formula & symmetry & method & result \\
\hline
GaCrF4 & C2/c & r2SCAN+U shifted to the HSE06 gap & refractive index n at 20° from [100] (λ = 589 nm) 1.87; index of refraction for b-polarized light (589 nm) 1.89; refractive index n for 589 nm light polarised at 36° to the c axis 1.90 \\
ILaO & P4/nmm & r2SCAN shifted to the HSE06 gap with spin–orbit coupling & refractive index perpendicular to the c axis at 589 nm 2.19; refractive index n$_{c}$ at 589 nm 2.10 \\
C$_{5}$H$_{9}$N$_{2}$O$_{8}$Y & C222$_{1}$ & r2SCAN+rVV10 shifted to the HSE06 gap & refractive index at 589 nm for light polarized along a 1.61; index of refraction for b-polarized light (589 nm) 1.63; refractive index n$_{c}$ at 589 nm 1.57 \\
NbP2O7 & Pca21 & r2SCAN shifted to the HSE06 gap & refractive index at 589 nm for light polarized along a 2.28; index of refraction for b-polarized light (589 nm) 1.96; refractive index n$_{c}$ at 589 nm 1.69 \\